DFT results

r²SCAN predicts that vanadium disulfide (VS<sub>2</sub>) (Pa-3, no. 205) (on the lattice of MnS2) has a mean nearest-neighbour (NN) spacing of 2.161 angstrom and an average distance from the V site to its 6 nearest neighbors of 2.324 angstrom.